DFT (PBE) run on Al4As3PO16 in I-4, +1.5% uniaxial strain along [001] finished: avg. transverse strain εT = -0.552 %
PBE+D3(BJ) run on Hf₄S₂Se₃Te₃ in P3m1, #156, [11̄00] axis strained uniaxially by +2% finished: avg. transverse strain εT = -0.412 %
DFT (PBE) run on InAlAsSb in R3m, #160, [0001] axis strained uniaxially by -1.5% finished: avg. transverse strain εT = 0.326 %
DFT (PBEsol) run on Ca₂NI in R3̄m, #166, [112̄0] axis strained uniaxially by -1% finished: avg. transverse strain εT = 0.228 %
DFT (PBEsol) run on LaAgO₂ in R3̄m, #166, [0001] axis strained uniaxially by -1% finished: avg. transverse strain εT = 0.339 %
DFT (PBE) run on alpha-aluminium arsenate, [0001] axis strained uniaxially by -0.8% finished: avg. transverse strain εT = 0.212 %
DFT (PBE) run on K4SbTaO6 in P3, -3% uniaxial strain along [0001] finished: avg. transverse strain εT = 0.077 %
DFT (PBE) run on SnSi5C6 in P3m1, +1.6% uniaxial strain along [0001] finished: avg. transverse strain εT = -0.156 %
DFT (PBE) run on Sr₂RuSnO₆ in I4/m, #87, [001] axis strained uniaxially by +0.8% finished: avg. transverse strain εT = -0.270 %
DFT (PBE) run on Pb₂SeS in P4/mmm, #123, [001] axis strained uniaxially by +2.4% finished: avg. transverse strain εT = -0.260 %
DFT (PBEsol) run on HfNb₂N₃ in I4/mmm, #139, [001] axis strained uniaxially by +2% finished: avg. transverse strain εT = -0.265 %
DFT (r2SCAN) run on BaFe2PAs in I4mm, +3.6% uniaxial strain along [110] finished: avg. transverse strain εT = -0.987 %
DFT (PBE) run on hafnium mononitride in P6₃/mmc, #194, [0001] axis strained uniaxially by -1.6% finished: avg. transverse strain εT = 0.296 %
DFT (r2SCAN) run on Sr₂ZrTiO₆ in I4/m, #87, [001] axis strained uniaxially by -1% finished: avg. transverse strain εT = 0.293 %
DFT (PBE) run on Co3NiSi8 in I4/mmm, +0.75% uniaxial strain along [110] finished: avg. transverse strain εT = -0.223 %
DFT (PBE) run on In₂Ga₂Sb₃P in R3m, #160, [112̄0] axis strained uniaxially by +4.5% finished: avg. transverse strain εT = -1.282 %
DFT (PBE) run on rutile MoO2 in P42/mnm, -3% uniaxial strain along [110] finished: avg. transverse strain εT = 0.536 %
DFT (PBEsol) run on wurtzite gallium(III) arsenide, [11̄00] axis strained uniaxially by -2.4% finished: avg. transverse strain εT = 0.585 %
DFT (LDA) run on TiNbAlC in P3̄m1, #164, [11̄00] axis strained uniaxially by +2.4% finished: avg. transverse strain εT = -0.518 %
DFT (PBEsol) run on W₃Mo₄ in R3m, #160, [0001] axis strained uniaxially by +1.5% finished: avg. transverse strain εT = -0.460 %
DFT (PBEsol) run on CoNi₃ in I4/mmm, #139, [001] axis strained uniaxially by +1% finished: avg. transverse strain εT = -0.349 %
DFT (PBEsol) run on SrSnBi₂ in I4/mmm, #139, [110] axis strained uniaxially by +0.8% finished: avg. transverse strain εT = -0.288 %
DFT (PBEsol) run on stannite Cu2CdSiTe4 in I-42m, +2.4% uniaxial strain along [110] (remark: doubtful) finished: avg. transverse strain εT = -0.647 %
DFT (PBEsol) run on Al₂AsSb in P4̄m2, #115, [110] axis strained uniaxially by +1% finished: avg. transverse strain εT = -0.328 %
DFT (PBEsol) run on GeSi₁₄C in P3m1, #156, [112̄0] axis strained uniaxially by +0.8% finished: avg. transverse strain εT = -0.190 %
DFT (PBEsol) run on In₃GaAl₂N₆ in P3m1, #156, [0001] axis strained uniaxially by -3% finished: avg. transverse strain εT = 0.916 %
DFT (PBEsol) run on InGa2Al3N6 in P3m1, -1% uniaxial strain along [0001] finished: avg. transverse strain εT = 0.233 %
PBE+D3(BJ) run on In₃GaSe₄ in P3m1, #156, [112̄0] axis strained uniaxially by -1% finished: avg. transverse strain εT = 0.242 %
DFT (PBE) run on B4 zinc(II) oxide, [0001] axis strained uniaxially by +1.2% finished: avg. transverse strain εT = -0.369 %
DFT (r2SCAN) run on Mg₂ZnO₃ in P3̄m1, #164, [11̄00] axis strained uniaxially by -0.8% finished: avg. transverse strain εT = 0.187 %
DFT (PBEsol) run on NaLiTa₂O₆ in R3, #146, [11̄00] axis strained uniaxially by -1.5% finished: avg. transverse strain εT = 0.322 %
DFT (PBE) run on Hf₃V₂N₅ in R3̄m, #166, [0001] axis strained uniaxially by +1% finished: avg. transverse strain εT = -0.355 %